DFT results

Ni_6 on β-Si3N4(10-10) (4.5 NH2 nm⁻² and 4.5 NH nm⁻²), lowest heaped or upright form
functional: r2SCAN+rVV10
remark: an atom lies within the surface
minimum Ni-Ni interatomic distance in the cluster: 2.22 Å
shortest adsorbate–N(surface) distance: 1.96 Å
net atomic charge summed over the cluster, Bader method: -0.13 e
μ_spin(cluster), Hirshfeld: 5.8 Bohr magnetons
adhesion energy relative to the free cluster frozen in its supported geometry (positive = bound): 4.04 eV